Calculated properties

[DFT-r2SCAN] SrZrO3 (C2221, orthorhombic): theoretical density = 5.06 g/cm^3, ΔE vs. competing phases = 159 meV per atom, cohesive energy Ec = 6.63 eV atom⁻¹ [measured: SrZrO3 (Pnma): density 5.48 g/cm³]
[DFT-r2SCAN] GeW2O6 (P21/m, monoclinic): net spin moment = 0.00 μ_B/atom
[DFT-r2SCAN] Mn3B (P42/n, tetragonal): atomic volume = 10.3 Å³ per atom
[DFT-r2SCAN] Ba3CdZnSc2As2O5 (I-4m2, tetragonal): atomic volume = 18.3 Å³ per atom
[DFT-r2SCAN] CdHf2O5(310) surface (Cc, monoclinic): surface energy = 1.36 J m-2
[r2SCAN+U+rVV10] GaNbO2F4 (Pc, monoclinic), NSP calculation: computed minimum direct energy gap = 3.92 eV
[DFT-r2SCAN] Th2RuAl3 (P63/mmc, hexagonal): net spin moment = 0.00 μ_B/atom
[DFT-r2SCAN] RaZrF6(320) surface (Fm-3m, cubic): surface energy = 0.34 J m-2
[r2SCAN+rVV10] TiF4 (P21/c, monoclinic): net spin moment = 0.00 μ_B/atom
[DFT-r2SCAN] MgSe (P4/nmm, tetragonal), NSP calculation: computed band gap Eg = 2.81 eV [measured: MgSe (zinc blende, F-43m): band gap 4.05 eV (300 K)]
[DFT-r2SCAN] MnGaB (I4/mmm): net spin moment = 0.00 μ_B/atom
[the learned potential PET-MAD, at its own relaxed structure and not DFT's] Ga6B5 (P1, triclinic): volume V after geometry optimisation with a machine-learned force field = 14.30 Å³ per atom, MLIP formation energy (MLIP-relaxed structures) = 0.220 eV atom⁻¹, MLIP energy above competing phases (MLIP-relaxed structures) = 220 meV per atom
[AFQMC on cohesion (against r2SCAN+rVV10)] CaAs (P-62m, hexagonal): auxiliary-field quantum Monte Carlo correction to the cohesive energy = -0.34 eV atom⁻¹
[DFT-r2SCAN] BiAlO3 (P-1, triclinic): computed band gap Eg = 3.01 eV
[r2SCAN+rVV10] CuPI5 (Pnnm, orthorhombic): net spin moment = 0.00 μ_B/atom
[DFT-r2SCAN] PbGe2O6 (Pbcn): computed band gap Eg = 1.16 eV